First-principles data

The reaction Si-Si + CH3OH → Si-OCH3 + H-Si of one molecule with one Si-Si bond in amorphous hydrogenated silicon with 10 at.% hydrogen content (simulated as H<sub>12</sub>Si<sub>108</sub>) (at one 2.45 Å bond picked for a low transition state, with the attacked Si bonded to 1 H and 3 Si, and the leaving Si to 4 Si at angles of 109°, 119° and 122° to the bond) was studied in r²SCAN+rVV10 (remark: a learned potential made the glass; some cells of the glass have a lower form), where its zero-point correction to the energy of the molecule beside the bond before it reacts (relative to the free gas and the empty glass) equals 0.03 eV and its zero-point correction to the transition-state energy (relative to the free gas and the empty glass) equals -0.07 eV. The reaction Si-O + H2 → Si-H + H-O of one molecule with one Si-O bond in borosilicate glass with an atomic ratio B:Si = 4:15 (modeled as Si<sub>30</sub>B<sub>8</sub>O<sub>72</sub>) (at one 1.62 Å bond picked as typical, with the attacked Si bonded to 4 O, and the leaving O to 2 Si at an angle of 136° to the bond) was studied in r²SCAN+rVV10 (remark: the glass is a bond-switching model), where its zero-point correction to the energy of the molecule beside the bond before it reacts (relative to the free gas and the empty glass) equals 0.09 eV, its zero-point correction to the transition-state energy (relative to the free gas and the empty glass) equals 0.13 eV and its zero-point correction to the reaction energy (from the free gas and the empty glass) equals 0.25 eV. The reaction Si-O + CH3OH → Si-OCH3 + H-O of one molecule with one Si-O bond in OSG network (SiCOH) of composition Si<sub>30</sub>C<sub>10</sub>O<sub>55</sub>H<sub>30</sub> with a third as many CH3 groups as silicon atoms (at one 1.62 Å bond picked as typical, with the attacked Si bonded to 4 O, and the leaving O to 2 Si at an angle of 136° to the bond) was studied in r²SCAN+rVV10 (remark: the glass is a bond-switching model), where its zero-point correction to the energy of the molecule beside the bond before it reacts (relative to the free gas and the empty glass) equals 0.08 eV and its zero-point correction to the reaction energy (from the free gas and the empty glass) equals 0.08 eV. Within r²SCAN+rVV10, the reaction Mg-O + H2 → Mg-H + H-O of one molecule with one Mg-O bond in amorphous MgSiO<sub>3</sub> network (at one 1.99 Å bond picked as typical, with the attacked Mg bonded to 5 O, and the leaving O to 1 Si and 2 Mg at angles of 121° and 145° to the bond) (remark: a learned potential made the glass) is found to have a zero-point correction to the energy of the molecule beside the bond before it reacts (relative to the free gas and the empty glass) of 0.15 eV.